{"compound": "bare zinc-blende ZnS(110)", "system": "recoil ejection of Zn from the surface, kick along the outward normal to the Zn atom, which has 3 Zn-S bonds to the surface and lies 0.56 Å below the highest atom, 1.22 nm² cell at 0 K, one trajectory after a recoil of 7.413 eV", "method": "r2SCAN molecular dynamics", "gain in potential energy (at 12.76 fs) [eV]": 0.56, "gain in potential energy (at 23.02 fs) [eV]": 1.33, "gain in potential energy (at 36.45 fs) [eV]": 2.52, "gain in potential energy (at 49.23 fs) [eV]": 3.58, "gain in potential energy (at 67.81 fs) [eV]": 4.79, "gain in potential energy (at 91.54 fs) [eV]": 5.71}
{"compound": "self-supported h-BN sheet one atomic layer thick", "system": "one impact of a neutral 15 eV Ar atom, incident along the normal, aimed at a point 0.1 Å from the middle of the widest gap between the top atoms, on a line that passes 1.35 Å from N at the top and 1.38 Å from B at the top, slab at 0 K, depths below the host's highest atom, negative above it", "method": "r2SCAN molecular dynamics", "remark": "one trajectory, not a mean", "gain in potential energy (at 129.5 fs) [eV]": 6.35}